Mg2MoO5 [C2]
functional: DFT (r2SCAN)
theoretical smallest direct gap: 2.816 eV

Pb5CdSe3Te3 [P3m1, No. 156]
functional: CAM-B3LYP
theoretical smallest direct gap: 3.285 eV

SnF2 [P4/nmm], on the lattice of PbF2
functional: DFT-PBEsol
theoretical smallest direct gap: 3.023 eV

SnSSe [P63mc, No. 186], (0001) biaxial strain, ε = +1%
functional: GW (G0W0@PBE)
theoretical smallest direct gap: 1.659 eV

CaHfPb2O6 [P4mm, No. 99]
functional: hybrid DFT (HSE06)
theoretical smallest direct gap: 2.949 eV

InGa2AlAs4 [Pm, No. 6], -1.5% strain applied along the [100] axis
functional: DFT-PBEsol
theoretical smallest direct gap: 0.294 eV

Ca2SnO4 (calcium orthostannate) [Pbam, No. 55], (100) biaxial strain, ε = +2%
functional: hybrid DFT (HSE06)
theoretical smallest direct gap: 4.370 eV
energy relative to the unstrained cell: 8.180 meV/atom
mean in-plane stress, positive in tension: 5.107 GPa
experimental value: unstrained Ca2SnO4 (Pbam): band gap = 5.05 eV

Mg2Zn2S3Se [P3m1]
functional: DFT-PBEsol
theoretical smallest direct gap: 1.795 eV

alpha-carbon monoxide
functional: DFT (r2SCAN)
theoretical smallest direct gap: 6.653 eV

Ga7AlTe3Se5 [P3m1], +1.5% biaxial strain in the (0001) plane
functional: DFT (LDA)
remark: doubtful: the gap is so narrow that the bands may be crossed or inverted
theoretical smallest direct gap: 0.113 eV

Sn3GeTe4 [P2/c], +3% uniaxial strain along [001]
functional: mTASK
remark: doubtful: the gap is so narrow that the bands may be crossed or inverted
theoretical smallest direct gap: 0.143 eV

RuIn3 [P42/mnm, No. 136], (110) biaxial strain, ε = +2%
functional: CAM-B3LYP
theoretical smallest direct gap: 3.227 eV

NaP3O8 [C2/m]
functional: GW (G0W0@HSE06)
theoretical smallest direct gap: 9.017 eV

ZrSn2PtSe8 [P2/m, No. 10]
functional: HSE06+D3
theoretical smallest direct gap: 0.966 eV

ZnSiO3 (zinc metasilicate) [Ibam, No. 72], +2% strain applied along the [001] axis
functional: mBJ
theoretical smallest direct gap: 6.041 eV

C4H8N2O3 [P21, No. 4], P = 2 GPa
functional: optB88-vdW
theoretical smallest direct gap: 4.471 eV

Ac2O3 [P-3m1], -3% biaxial strain in the (0001) plane
functional: HSEsol
theoretical smallest direct gap: 5.176 eV

PbTa2O6 (lead metatantalate) [Pmma, No. 51]
functional: mBEEF
theoretical smallest direct gap: 3.448 eV

B2In3N4P [I-4m2]
functional: hybrid DFT (HSE06)
theoretical smallest direct gap: 0.773 eV

RbIn2GaI4 [P2/m, No. 10]
functional: hybrid DFT (HSE06)
theoretical smallest direct gap: 2.128 eV

2H-zinc selenide, -2.25% strain applied along the [1-100] axis
functional: optB88-vdW
theoretical smallest direct gap: 1.025 eV
experimental value: unstrained ZnSe (wurtzite, P63mc): band gap = 2.8 eV (300 K, direct)

CAl4Cl6O [R3m, No. 160]
functional: HSE06+D3(BJ)
theoretical smallest direct gap: 3.346 eV

PbCdSTe [R3m], at 1 GPa
functional: hybrid DFT (HSE06)
theoretical smallest direct gap: 1.164 eV

InAl3As2P2 [P3m1, No. 156], -1.5% strain applied along the [11-20] axis
functional: hybrid DFT (HSE06)
theoretical smallest direct gap: 2.399 eV
hole mass (harmonic mean over directions): 0.338 m_e
energy relative to the unstrained cell: 1.885 meV/atom
uniaxial stress, positive in tension: -1.766 GPa